Relaxed structures from a DFT study of interstitial Si at the C core of the Frank partial of vacancy type in SiC (P63mc)

They can include metastable forms and reference structures, such as a clean host or a free molecule. Learned potentials proposed many of the starting structures, and made any amorphous part.

The defect in the dipole's cell (C360Si361, charge +2), relaxed in r2SCAN:
721
Lattice="15.9459 -19.0004 0.0069 16.0182 19.0004 0.1043 0 0 12.3107" pbc="T T T"
Si 21.261 -10.867 0.05
C 15.937 -9.074 0.034
C 14.198 -6.493 0.048
C 10.727 -3.765 0.046
C 21.251 -8.984 0.056
Si 19.472 -8.426 0.052
Si 24.799 -8.025 0.065
C 19.481 -6.541 0.071
Si 15.985 -5.932 0.066
Si 21.236 -5.857 0.075
C 16.032 -4.06 0.099
C 21.253 -3.993 0.093
Si 12.561 -3.355 0.089
Si 17.798 -3.437 0.106
C 17.872 -1.563 0.144
Si 21.359 -0.912 0.148
C 9.002 3.028 0.079
C 14.291 3.411 0.147
C 19.491 3.42 0.149
Si 10.757 3.825 0.132
Si 21.249 3.986 0.143
Si 16.035 4.059 0.142
C 10.699 5.655 0.105
Si 7.112 5.782 0.066
C 21.274 5.846 0.105
C 16.009 5.931 0.117
Si 12.47 6.405 0.11
Si 17.772 6.569 0.111
C 7.127 7.678 0.065
C 12.472 8.273 0.092
C 17.766 8.46 0.089
Si 10.663 8.704 0.083
Si 15.993 9.082 0.089
C 10.664 10.578 0.065
C 12.695 -1.516 0.151
Si 10.998 -0.885 0.207
Si 16.137 -0.936 0.151
C 10.954 0.91 0.221
C 16.117 0.93 0.179
Si 14.387 1.553 0.187
Si 19.54 1.551 0.214
C 21.274 0.917 0.298
C 7.681 0.212 0.437
C 25.26 0.461 1.348
C 7.998 -3.326 1.428
Si 4.455 -2.311 1.442
C 4.439 -0.324 1.403
Si 0.778 0.328 1.444
C 16.78 -16.75 1.488
C 18.617 -14.192 1.538
C 13.233 -14.04 1.509
Si 15.03 -13.488 1.524
C 15.043 -11.571 1.55
C 9.73 -11.107 1.522
Si 13.286 -10.83 1.541
C 7.943 -8.403 1.505
Si 11.517 -8.166 1.542
C 6.158 -5.695 1.486
Si 7.962 -5.259 1.471
C 2.628 -2.899 1.453
Si 24.228 -1.1 1.539
C 30.891 -0.304 1.548
Si 6.178 0.451 1.538
Si 27.185 0.532 1.485
Si 2.654 2.89 1.499
Si 20.399 -13.495 1.567
C 20.401 -11.573 1.582
Si 18.604 -10.987 1.57
C 18.598 -9.09 1.585
C 13.268 -8.937 1.557
C 23.924 -8.73 1.603
Si 16.83 -8.455 1.579
Si 22.116 -8.292 1.599
C 16.845 -6.566 1.602
C 22.118 -6.427 1.611
C 11.523 -6.283 1.56
Si 18.611 -5.933 1.613
Si 13.342 -5.842 1.589
Si 23.866 -5.701 1.602
C 18.647 -4.061 1.638
C 13.396 -3.986 1.631
C 23.844 -3.883 1.598
Si 15.184 -3.421 1.642
Si 20.398 -3.4 1.64
Si 9.858 -3.127 1.601
Si 25.498 -2.97 1.594
C 29.11 -2.929 1.571
C 6.287 2.407 1.605
C 27.365 2.519 1.569
Si 29.185 3.026 1.585
Si 23.877 3.796 1.578
C 8.024 5.259 1.621
C 23.932 5.641 1.59
Si 25.753 5.995 1.606
Si 9.781 6.135 1.643
Si 20.414 6.501 1.642
C 9.797 8.007 1.626
Si 7.98 8.399 1.607
C 15.123 8.427 1.631
C 20.415 8.383 1.622
Si 23.992 8.707 1.611
Si 13.334 8.958 1.628
Si 18.653 9.069 1.623
C 13.32 10.852 1.608
C 18.637 10.967 1.605
Si 11.512 11.312 1.602
Si 22.198 11.392 1.606
Si 16.856 11.632 1.605
C 11.496 13.224 1.591
C 16.839 13.556 1.586
Si 13.217 14.095 1.583
Si 18.633 14.166 1.584
Si 14.968 16.757 1.562
C 15.267 -1.553 1.684
C 20.49 -1.541 1.68
C 10.068 -1.332 1.747
Si 13.542 -0.92 1.706
Si 18.733 -0.936 1.686
C 13.524 0.927 1.717
C 18.692 0.928 1.741
Si 16.959 1.563 1.716
C 11.664 3.335 1.681
Si 8.029 3.368 1.651
C 16.893 3.438 1.683
C 22.091 3.357 1.686
Si 13.412 4 1.679
Si 18.642 4.054 1.683
C 13.371 5.849 1.653
C 18.639 5.929 1.654
Si 15.129 6.542 1.652
Si 11.782 1.52 1.756
Si 22.168 1.513 1.875
Si 8.528 -0.35 2.001
Si 24.48 1.273 2.834
C 6.943 -0.677 2.876
C 14.039 -16.692 3.016
Si 15.867 -16.095 3.032
Si 8.845 -7.872 3.043
C 8.83 -5.968 3.025
Si 5.275 -5.001 3.018
C 5.273 -3.084 2.99
Si 7.065 -2.599 2.955
C 1.693 -0.324 2.983
C 28.059 -0.269 3.047
Si 3.509 0.319 2.981
C 3.565 2.255 3.044
C 15.913 -14.171 3.06
Si 17.708 -13.548 3.08
Si 12.381 -13.303 3.051
C 17.718 -11.631 3.104
C 12.384 -11.389 3.075
Si 15.941 -10.969 3.094
Si 21.259 -10.865 3.131
Si 10.636 -10.582 3.064
C 15.936 -9.074 3.111
C 21.251 -8.983 3.134
C 10.6 -8.689 3.074
Si 14.18 -8.372 3.102
Si 19.471 -8.425 3.13
Si 24.799 -8.025 3.143
C 14.198 -6.492 3.125
C 19.482 -6.54 3.148
C 24.8 -6.158 3.14
Si 15.985 -5.931 3.143
Si 10.665 -5.61 3.107
Si 26.521 -5.258 3.136
Si 22.992 -3.31 3.136
C 26.494 -3.331 3.13
Si 28.157 -2.329 3.105
C 23.156 -1.415 3.11
Si 29.955 0.357 3.085
Si 5.356 2.997 3.109
C 24.697 3.09 3.096
Si 26.542 3.321 3.117
C 5.365 4.926 3.119
C 26.601 5.242 3.141
Si 23.073 6.32 3.14
C 7.125 7.681 3.146
C 23.074 8.194 3.148
C 10.664 10.578 3.144
C 21.298 10.833 3.147
C 15.973 10.982 3.147
Si 14.175 11.56 3.143
Si 19.524 11.564 3.145
C 14.146 13.498 3.126
C 19.502 13.475 3.127
Si 15.924 14.187 3.123
C 15.899 16.117 3.104
Si 17.715 16.746 3.099
Si 21.236 -5.857 3.152
C 16.031 -4.059 3.174
C 21.254 -3.994 3.17
C 10.713 -3.749 3.162
Si 17.797 -3.436 3.182
Si 12.551 -3.349 3.179
C 17.869 -1.563 3.219
Si 16.131 -0.936 3.225
Si 21.36 -0.911 3.224
C 16.112 0.93 3.247
C 9.005 2.974 3.209
C 14.289 3.411 3.22
C 19.491 3.42 3.226
Si 10.748 3.801 3.221
Si 21.249 3.986 3.22
Si 16.034 4.059 3.217
C 10.698 5.641 3.187
Si 7.106 5.787 3.154
C 21.274 5.846 3.183
C 16.009 5.931 3.194
Si 12.468 6.399 3.189
Si 17.772 6.569 3.189
C 12.471 8.27 3.17
C 17.767 8.46 3.167
Si 10.663 8.703 3.163
Si 21.318 8.942 3.157
Si 15.993 9.081 3.166
C 12.684 -1.515 3.257
Si 10.981 -0.873 3.302
C 11.03 0.92 3.335
Si 14.378 1.552 3.251
Si 19.541 1.551 3.289
C 21.275 0.917 3.374
Si 9.232 1.174 3.482
Si 6.245 0.184 4.416
C 25.26 0.461 4.426
Si 7.959 -5.256 4.548
C 7.973 -3.341 4.498
C 2.602 -2.917 4.54
Si 4.414 -2.338 4.523
C 4.423 -0.371 4.493
Si 0.766 0.326 4.531
C 16.772 -16.751 4.571
C 18.611 -14.189 4.621
C 13.232 -14.04 4.587
Si 15.029 -13.489 4.602
C 15.042 -11.571 4.627
C 9.729 -11.108 4.598
Si 13.286 -10.83 4.618
C 13.268 -8.938 4.634
C 7.942 -8.402 4.581
Si 11.517 -8.167 4.62
C 11.527 -6.285 4.638
C 6.154 -5.697 4.562
C 29.108 -2.931 4.649
Si 24.228 -1.1 4.617
C 30.884 -0.306 4.631
Si 27.185 0.531 4.563
C 6.332 2.306 4.595
C 27.364 2.518 4.647
Si 2.642 2.89 4.583
Si 14.965 16.755 4.642
Si 20.389 -13.482 4.656
C 20.396 -11.564 4.668
Si 18.602 -10.983 4.651
C 18.597 -9.088 4.663
C 23.924 -8.731 4.682
Si 16.829 -8.455 4.656
Si 22.117 -8.292 4.678
C 16.847 -6.566 4.677
C 22.118 -6.427 4.689
Si 18.612 -5.933 4.689
Si 13.345 -5.844 4.666
Si 23.866 -5.701 4.68
C 18.649 -4.061 4.713
C 13.401 -3.989 4.708
C 23.844 -3.883 4.676
Si 15.189 -3.423 4.719
Si 20.4 -3.4 4.716
Si 9.796 -3.033 4.683
Si 25.498 -2.97 4.672
Si 29.184 3.025 4.664
Si 8.014 3.363 4.715
Si 23.876 3.795 4.655
C 8.017 5.257 4.705
C 23.931 5.64 4.668
C 13.374 5.85 4.731
C 18.639 5.929 4.731
Si 25.752 5.994 4.683
Si 9.777 6.128 4.72
Si 15.131 6.543 4.729
Si 20.415 6.501 4.719
C 9.796 8.002 4.704
Si 7.98 8.398 4.687
C 15.124 8.427 4.71
C 20.415 8.382 4.7
Si 23.992 8.707 4.688
Si 13.333 8.955 4.706
Si 18.653 9.068 4.704
C 13.32 10.85 4.686
C 18.635 10.965 4.689
Si 11.512 11.311 4.681
Si 22.196 11.392 4.685
Si 16.853 11.628 4.685
C 11.496 13.223 4.669
C 16.831 13.55 4.668
Si 13.216 14.093 4.662
Si 18.622 14.155 4.663
C 15.277 -1.556 4.764
C 20.492 -1.541 4.755
Si 13.556 -0.919 4.785
Si 18.736 -0.936 4.759
C 13.572 0.925 4.806
C 18.693 0.928 4.814
Si 11.848 1.518 4.841
Si 16.96 1.564 4.787
C 11.684 3.33 4.763
C 16.894 3.439 4.758
C 22.091 3.357 4.764
Si 13.421 4.002 4.758
Si 18.643 4.054 4.759
C 9.91 -1.179 4.882
Si 22.167 1.512 4.953
C 8.745 -0.094 5.183
C 7.271 -0.558 5.751
Si 24.478 1.273 5.912
Si 7.163 -2.536 5.999
Si 3.524 0.303 6.045
C 14.037 -16.692 6.097
Si 15.864 -16.095 6.112
C 15.91 -14.172 6.14
Si 12.38 -13.303 6.129
Si 10.636 -10.584 6.141
C 10.6 -8.693 6.149
Si 8.848 -7.874 6.119
C 8.836 -5.971 6.096
Si 5.304 -4.971 6.094
C 5.333 -3.019 6.063
C 1.698 -0.327 6.064
C 28.058 -0.269 6.127
C 3.577 2.239 6.11
Si 5.389 2.925 6.136
Si 17.704 -13.548 6.159
C 17.715 -11.632 6.182
C 12.384 -11.39 6.153
Si 15.94 -10.969 6.172
Si 21.259 -10.864 6.211
C 15.938 -9.074 6.189
C 21.252 -8.982 6.213
Si 14.182 -8.374 6.178
Si 19.472 -8.425 6.208
Si 24.799 -8.025 6.22
C 14.204 -6.496 6.199
C 19.481 -6.54 6.226
C 24.801 -6.158 6.218
Si 15.989 -5.934 6.218
Si 21.236 -5.857 6.23
Si 10.665 -5.595 6.168
Si 26.522 -5.258 6.214
C 16.039 -4.062 6.249
C 21.254 -3.993 6.248
C 10.707 -3.717 6.213
Si 12.554 -3.348 6.246
Si 22.992 -3.31 6.214
C 26.493 -3.331 6.208
Si 28.157 -2.329 6.184
C 23.155 -1.415 6.187
Si 29.954 0.356 6.166
C 24.696 3.09 6.174
Si 26.542 3.32 6.195
C 5.377 4.887 6.179
C 26.6 5.241 6.218
Si 7.105 5.779 6.229
Si 23.073 6.319 6.218
C 7.123 7.676 6.225
C 23.074 8.193 6.224
C 12.47 8.266 6.248
C 17.767 8.46 6.247
Si 10.662 8.7 6.24
Si 21.319 8.942 6.235
Si 15.993 9.081 6.245
C 10.664 10.576 6.222
C 21.299 10.833 6.225
C 15.972 10.982 6.227
Si 14.174 11.559 6.222
Si 19.533 11.573 6.223
C 14.144 13.498 6.205
C 19.522 13.496 6.204
Si 15.922 14.186 6.203
C 15.895 16.115 6.186
Si 17.71 16.744 6.181
Si 17.803 -3.437 6.258
C 17.883 -1.565 6.293
C 12.683 -1.514 6.327
Si 16.151 -0.936 6.296
Si 21.359 -0.912 6.301
C 16.134 0.929 6.327
Si 14.41 1.557 6.33
C 9 2.911 6.263
C 14.299 3.414 6.299
C 19.49 3.42 6.303
Si 10.754 3.784 6.291
Si 21.248 3.985 6.298
Si 16.04 4.061 6.295
C 10.693 5.627 6.263
C 21.274 5.845 6.26
C 16.012 5.932 6.272
Si 12.467 6.394 6.266
Si 17.773 6.57 6.267
Si 10.977 -0.872 6.376
C 11.069 0.919 6.413
Si 19.539 1.55 6.366
C 21.273 0.916 6.452
Si 9.284 1.109 6.474
Si 6.342 0.23 7.385
C 4.494 -0.362 7.536
C 25.259 0.461 7.504
C 16.78 -16.752 7.647
C 6.164 -5.694 7.638
Si 7.971 -5.265 7.616
C 8.001 -3.354 7.559
C 2.624 -2.906 7.614
Si 4.447 -2.322 7.591
Si 0.78 0.325 7.608
Si 27.183 0.531 7.642
C 18.615 -14.196 7.695
C 13.231 -14.04 7.665
Si 15.027 -13.488 7.681
Si 20.397 -13.505 7.721
C 15.042 -11.571 7.705
C 20.399 -11.578 7.74
C 9.729 -11.11 7.676
Si 18.604 -10.988 7.727
Si 13.286 -10.83 7.696
C 18.599 -9.091 7.741
C 13.27 -8.938 7.71
Si 16.831 -8.456 7.734
C 7.943 -8.405 7.656
Si 11.519 -8.169 7.69
C 11.532 -6.286 7.7
Si 13.351 -5.848 7.736
Si 25.497 -2.969 7.75
C 29.109 -2.929 7.729
Si 24.227 -1.1 7.695
C 30.891 -0.305 7.711
C 6.358 2.292 7.661
C 27.364 2.519 7.725
Si 2.656 2.884 7.652
Si 29.183 3.025 7.742
Si 23.875 3.795 7.733
C 23.931 5.64 7.745
C 11.496 13.223 7.747
C 16.839 13.555 7.744
Si 13.216 14.094 7.74
Si 18.633 14.164 7.739
Si 14.967 16.756 7.722
C 23.925 -8.73 7.758
Si 22.117 -8.291 7.755
C 16.847 -6.567 7.756
C 22.118 -6.427 7.767
Si 18.612 -5.933 7.768
Si 23.866 -5.701 7.757
C 18.649 -4.061 7.793
C 13.412 -3.995 7.772
C 23.844 -3.882 7.754
Si 15.198 -3.425 7.79
Si 20.4 -3.4 7.795
Si 9.82 -3.061 7.76
C 15.301 -1.559 7.829
C 20.493 -1.541 7.834
Si 13.591 -0.918 7.839
Si 18.738 -0.937 7.84
Si 8.028 3.338 7.775
C 11.691 3.336 7.838
C 16.895 3.438 7.839
C 22.09 3.356 7.842
Si 13.428 4.007 7.834
Si 18.644 4.054 7.839
C 8.026 5.237 7.774
C 13.376 5.852 7.809
C 18.64 5.928 7.81
Si 25.752 5.993 7.76
Si 9.779 6.123 7.793
Si 15.133 6.545 7.807
Si 20.415 6.501 7.797
C 9.796 7.998 7.78
Si 7.981 8.399 7.761
C 15.124 8.428 7.788
C 20.415 8.383 7.778
Si 23.992 8.705 7.764
Si 13.333 8.954 7.783
Si 18.655 9.071 7.781
C 13.32 10.85 7.764
C 18.639 10.97 7.765
Si 11.512 11.312 7.758
Si 22.199 11.393 7.76
Si 16.856 11.632 7.762
C 13.595 0.926 7.876
C 18.696 0.927 7.897
Si 11.881 1.531 7.905
Si 16.964 1.563 7.871
C 9.912 -1.209 7.965
Si 22.166 1.512 8.031
C 8.746 -0.228 8.301
C 7.287 -0.623 8.731
Si 7.169 -2.582 9.049
Si 24.478 1.273 8.99
C 5.342 -3.029 9.137
C 1.733 -0.324 9.137
Si 3.577 0.309 9.108
C 14.04 -16.691 9.173
Si 15.868 -16.095 9.187
C 15.912 -14.171 9.216
Si 17.708 -13.55 9.234
Si 12.38 -13.303 9.207
C 12.384 -11.391 9.23
Si 15.941 -10.97 9.249
Si 10.638 -10.585 9.217
C 10.605 -8.695 9.224
Si 8.852 -7.883 9.192
C 8.848 -5.988 9.165
Si 10.679 -5.619 9.236
Si 5.308 -4.977 9.17
C 28.059 -0.268 9.204
Si 29.956 0.358 9.242
C 3.594 2.239 9.184
Si 5.402 2.921 9.207
C 17.717 -11.633 9.259
Si 21.259 -10.866 9.283
C 15.938 -9.075 9.267
C 21.251 -8.983 9.289
Si 14.181 -8.374 9.256
Si 19.471 -8.426 9.285
Si 24.799 -8.025 9.298
C 14.201 -6.494 9.278
C 19.481 -6.54 9.305
C 24.801 -6.158 9.296
Si 15.987 -5.933 9.297
Si 21.236 -5.857 9.308
Si 26.521 -5.257 9.292
C 16.036 -4.061 9.328
C 21.253 -3.993 9.326
C 10.743 -3.754 9.269
Si 12.58 -3.362 9.312
Si 17.801 -3.437 9.337
Si 22.992 -3.31 9.292
C 26.493 -3.33 9.286
Si 28.157 -2.328 9.262
C 23.155 -1.415 9.266
C 9.002 2.895 9.339
C 24.696 3.09 9.252
Si 26.541 3.321 9.273
C 5.385 4.88 9.251
C 26.6 5.242 9.296
C 10.693 5.626 9.339
Si 7.106 5.786 9.291
C 21.274 5.845 9.338
C 16.011 5.932 9.35
Si 23.073 6.32 9.296
Si 12.468 6.395 9.343
Si 17.774 6.571 9.345
C 7.123 7.68 9.293
C 23.075 8.194 9.303
C 12.47 8.266 9.326
C 17.768 8.462 9.324
Si 10.663 8.702 9.315
Si 21.32 8.943 9.313
Si 15.994 9.082 9.323
C 10.664 10.577 9.298
C 21.301 10.835 9.302
C 15.974 10.984 9.304
Si 14.176 11.561 9.299
Si 19.535 11.575 9.3
C 14.148 13.5 9.282
C 19.525 13.497 9.282
Si 15.929 14.19 9.28
C 15.906 16.12 9.262
Si 17.728 16.749 9.256
C 17.88 -1.565 9.374
C 12.751 -1.532 9.371
Si 11.087 -0.879 9.394
Si 16.146 -0.937 9.378
Si 21.359 -0.912 9.381
C 11.099 0.914 9.448
C 16.128 0.928 9.412
Si 14.402 1.555 9.416
Si 19.54 1.55 9.447
C 14.296 3.413 9.38
C 19.49 3.42 9.383
Si 10.76 3.784 9.366
Si 21.248 3.985 9.376
Si 16.04 4.06 9.375
C 21.274 0.916 9.532
Si 9.324 1.091 9.5
Si 6.373 0.222 10.419
C 8.043 -3.4 10.606
C 4.537 -0.363 10.631
C 25.259 0.461 10.582
C 16.785 -16.75 10.72
C 13.233 -14.04 10.742
C 7.946 -8.402 10.735
C 6.169 -5.692 10.715
Si 7.985 -5.29 10.683
C 2.637 -2.901 10.692
Si 4.466 -2.322 10.67
Si 0.786 0.328 10.677
Si 27.184 0.532 10.718
C 6.373 2.294 10.747
Si 2.66 2.888 10.726
C 18.619 -14.194 10.769
Si 15.029 -13.488 10.757
Si 20.402 -13.504 10.795
C 15.043 -11.572 10.783
C 20.402 -11.578 10.815
C 9.73 -11.108 10.754
Si 18.605 -10.989 10.803
Si 13.287 -10.831 10.774
C 18.598 -9.091 10.818
C 13.27 -8.939 10.789
C 23.924 -8.731 10.835
Si 16.83 -8.456 10.812
Si 22.117 -8.292 10.832
Si 11.52 -8.172 10.77
C 16.845 -6.566 10.835
C 22.117 -6.427 10.844
C 11.53 -6.293 10.782
Si 18.611 -5.933 10.846
Si 13.348 -5.848 10.819
Si 23.865 -5.701 10.835
C 23.844 -3.883 10.832
Si 9.868 -3.111 10.8
Si 25.497 -2.969 10.827
C 29.111 -2.928 10.805
Si 24.227 -1.1 10.773
C 30.895 -0.303 10.782
C 27.365 2.519 10.802
Si 29.185 3.026 10.819
Si 8.023 3.391 10.834
Si 23.876 3.795 10.811
C 8.02 5.27 10.833
C 23.931 5.641 10.823
Si 25.753 5.995 10.839
Si 7.98 8.398 10.837
Si 23.993 8.707 10.843
C 13.32 10.852 10.84
C 18.641 10.972 10.843
Si 11.512 11.312 10.835
Si 22.2 11.393 10.839
Si 16.858 11.634 10.839
C 11.497 13.224 10.824
C 16.843 13.558 10.822
Si 13.217 14.095 10.817
Si 18.639 14.168 10.817
Si 14.971 16.758 10.796
C 18.647 -4.061 10.872
C 13.407 -3.992 10.858
Si 15.194 -3.425 10.873
Si 20.398 -3.4 10.873
C 15.29 -1.557 10.916
C 20.491 -1.541 10.914
C 10.074 -1.264 10.907
Si 13.574 -0.923 10.932
Si 18.735 -0.936 10.92
C 8.942 -0.35 10.935
C 11.681 3.332 10.92
C 16.894 3.438 10.918
C 22.091 3.357 10.92
Si 13.423 4.004 10.913
Si 18.643 4.054 10.917
C 13.374 5.851 10.887
C 18.639 5.928 10.887
Si 9.781 6.136 10.867
Si 15.132 6.544 10.884
Si 20.415 6.502 10.875
C 9.797 8.006 10.855
C 15.124 8.427 10.864
C 20.415 8.384 10.855
Si 13.334 8.957 10.86
Si 18.655 9.072 10.859
C 13.565 0.922 10.965
C 18.694 0.927 10.976
Si 11.842 1.522 10.992
Si 16.961 1.563 10.953
Si 22.167 1.512 11.11
C 7.627 -0.724 11.56
Si 7.238 -2.62 12.087
Si 24.479 1.274 12.067
C 14.041 -16.691 12.249
Si 5.318 -4.967 12.25
C 5.376 -2.995 12.211
C 1.72 -0.32 12.204
Si 3.554 0.324 12.186
Si 15.87 -16.094 12.263
C 15.914 -14.171 12.293
Si 17.709 -13.549 12.31
Si 12.381 -13.302 12.284
C 17.718 -11.633 12.335
C 12.384 -11.389 12.308
Si 15.941 -10.969 12.327
Si 10.637 -10.583 12.297
C 10.602 -8.69 12.305
Si 14.18 -8.373 12.335
Si 8.847 -7.877 12.277
C 8.836 -5.975 12.257
Si 10.672 -5.624 12.32
Si 28.158 -2.328 12.338
C 23.155 -1.415 12.344
C 28.061 -0.268 12.28
Si 29.957 0.358 12.317
Si 9.172 1.253 12.327
C 3.589 2.25 12.26
Si 5.394 2.935 12.304
C 24.697 3.091 12.329
C 5.387 4.889 12.329
C 15.905 16.121 12.337
Si 17.726 16.752 12.33
C 24.801 -6.158 12.373
Si 26.522 -5.258 12.369
Si 22.992 -3.31 12.37
C 26.494 -3.33 12.363
Si 26.542 3.321 12.35
C 26.601 5.242 12.374
Si 23.073 6.321 12.373
C 23.075 8.195 12.381
Si 21.319 8.943 12.39
C 21.302 10.834 12.379
C 15.974 10.984 12.38
Si 14.176 11.561 12.376
Si 19.538 11.577 12.378
C 14.148 13.5 12.358
C 19.532 13.506 12.36
Si 15.927 14.191 12.356
